Computed values

⅔ I + ⅓ H on Si(111) at +0.5% strain
functional: VASP (PBE)
remark: counted from the hydrogen-terminated face
Δ(surface stress): -0.739 N/m